{"formula": "HCOOH(a) → HCO(a) + OH(a) on the molybdenum (111) surface", "xc": "optB88-vdW//rev-vdW-DF2", "remark": "not checked against measurements", "reaction energy (each species adsorbed separately) [eV]": -0.74}
{"formula": "bare Ru(0001)", "case": "reaction [C5H7O2]* + CoCp(CO)2 → [C5H7O2]Co(C5H5)(CO)* + CO (CoCp(CO)2 = dicarbonyl(cyclopentadienyl)cobalt) at a full inhibitor layer of acetylacetone (enol) (bound by Hacac → C5H7O2* + ½ H2; 2.5 per nm²), 1.57 nm² cell", "xc": "optB88-vdW//r2SCAN+rVV10", "remark": "not checked against measurements", "reaction energy (from the separated reactants to the adsorbed products) [eV]": 1.22, "reaction energy (from the separated reactants to the separated products) [eV]": 1.37}
{"formula": "amorphous SiO2 with 4.1 OH per nm²", "case": "reaction [C2H3O2]* + Ru(acac)2(CO)2 → [C2H3O2]Ru(acac)2(CO)* + CO (Ru(acac)2(CO)2 = bis(acetylacetonato)dicarbonylruthenium) at a full inhibitor layer of acetic acid (bound by AcOH + OH* → C2H3O2* + H2O; 3.4 per nm²), 1.45 nm² cell", "xc": "ωB97M-V//r2SCAN+rVV10", "remark": "not checked against measurements; one patch of a glass that a learned potential made; the separated products may be too high; the slab has a lower form", "reaction energy (from the separated reactants to the separated products) [eV]": 0.17}
{"formula": "the reaction Ir(CH2CHCH2)* → Ir(CH2CCH2)* + H* on Ir(111)", "xc": "r2SCAN+rVV10//rev-vdW-DF2", "remark": "this method puts whole depositions too far uphill", "reaction energy (each species adsorbed separately) [eV]": 0.31}